crystal & space group & theory & remark & effective mass of electrons [m_0] \\
\hline
CdHgZn2Te4 & P3m1 & r2SCAN & - & 0.07 \\
LiAg2NbSe4 & P-42m & PBEsol & - & 1.10 \\
Li2GaAlO4 & I-4 & mBEEF & - & 0.48 \\
SrCa2PbTe3Se & Pm & r2SCAN-L & doubtful & 0.31 \\
BaAg2SiS4 & I-42m & MS1 & - & 0.26 \\
GaAl3As3Sb & Amm2 & r2SCAN & - & 0.09 \\
Sc2GeSe4 & C2/m & r2SCAN & doubtful & 0.80 \\
MgSnSb2 & I-42d & PBEsol & - & 0.04 \\
ScAlSi2O7 & C2 & r2SCAN+rVV10 & - & 2.00 \\
Ca4BiTe2Cl & I4/mmm & LDA (VWN) & doubtful & 0.38 \\
Sr2PtSe & P4/mmm & PBEsol & doubtful: two programs disagree under PBEsol & 0.17 \\
Ba2PbS3 & P-3m1 & SCAN+rVV10 & - & 0.39 \\
Sr2B2S5 & P1 & TASK & doubtful & 2.44 \\
ordered Na0.6Li0.4I & Imm2 & LDA & - & 0.29 \\
Li5BiF8 & C2/m & PBEsol & doubtful: it relaxed to a cell whose proportions differ from the given one's by over 8% & 1.24 \\
LiYS2 & P-3m1 & SOGGA & - & 0.53 \\
La2InSbTe6 & Cm & HSE06+D3(BJ) & - & 0.23 \\
AgCuSc2S4 & I-42m & r2SCAN & - & 1.51 \\
Ba2LuFeO6 & Fm-3m & LAK & not the ground state & 0.42 \\
Ba3GeO5 & P-43m & r2SCAN & - & 0.41 \\
ZnMoN2 & P63/mmc & LDA & doubtful: the gap is so narrow that the bands may be inverted & 0.49 \\
Rb4H4TeSSe2 & Cm & optB88-vdW & - & 0.33 \\
K2NaLiTeSe & I212121 & PBEsol & - & 0.24 \\
Rb4HgP2 & R-3m & HSE06 & - & 0.29 \\
MgPb2ZnSe4 & P-42m & LDA & - & 0.28 \\
Sr3SeTe2 & P-3m1 & PBEsol+D3(BJ) & - & 0.36 \\
Ba2TiPdO6 & Fm-3m & PBEsol & doubtful & 0.36 \\
Ga3BN3As & P3m1 & HSE06 & - & 0.21 \\
RbNa2AgS2 & Pnnm & r2SCAN & - & 0.52 \\
PbCdSnS3 & P3m1 & LDA & doubtful & 0.25 \\
Cd2HgZnTe4 & Pmm2 & r2SCAN & - & 0.07 \\
BaHgSe2 & Amm2 & r2SCAN+D3(BJ)+SOC & - & 0.42 \\